DFT results

With RPA@r2SCAN, we obtain for Ti2ZnGa in P4/mmm a formation energy of -0.37 eV per atom. With rVV10, we obtain for rhombohedral GeSe2 in R-3m, no. 166 (on the lattice of PtSe2) a mean distance to the nearest neighbour of 2.656 Å and a mean distance from the Ge site to its 6 nearest neighbours of 2.656 Å.